Calculated properties

The reaction SiHCl* → Si* + HCl(g) (elimination from an adsorbed fragment; the group's Cl leaves with one of its own H atoms) bridging the two atoms of one dimer (Si and Si) on hydrogen-passivated (2×1) reconstruction of the silicon (001) surface, outside the reaction site (surface supercell of 2.36 nm²) was studied in transition-state theory on HSE06-D3(BJ)//r2SCAN+rVV10 with a ωB97M-V cluster correction (remark: not checked against measurements), where its log k (base 10, s⁻¹), 400 °C equals -6.2, its log k (base 10, s⁻¹), 600 °C equals -1.6, its log k (base 10, s⁻¹), 800 °C equals 1.3 and its log k (base 10, s⁻¹), 1000 °C equals 3.3.
The reaction SiH2Cl2(g) → SiHCl2* + H* (dissociative adsorption) at the two atoms of one dimer (bare Ge and bare Ge) on clean Si(001)-(2×1) with the top three layers replaced by Ge (surface supercell of 2.36 nm²) was studied in transition-state theory on r2SCAN+rVV10 (remark: this method missed its lab check on barriers), where its log10[k(800 °C)/s⁻¹], starting from the adsorbed state equals 9.3 and its log10[k(1000 °C)/s⁻¹], starting from the adsorbed state equals 9.7.
The reaction O-SiH2(NHtBu)* → O-SiH2(NH2)* + Me2C=CH2 (alkene elimination; following O-H* + SiH2(NHtBu)2 → O-SiH2(NHtBu)* + tBuNH2; the grafted Si is bonded to one O of the surface) on α-cristobalite SiO2(101) with 4.9 single silanols per nm² (1.63 nm² cell) was studied in transition-state theory on rev-vdW-DF2//r2SCAN+rVV10 (remark: not checked against measurements), where its log k (base 10, s⁻¹), 100 °C equals -8.7, its log k (base 10, s⁻¹), 200 °C equals -4.1, its log k (base 10, s⁻¹), 300 °C equals -1.1 and its log k (base 10, s⁻¹), 400 °C equals 1.1.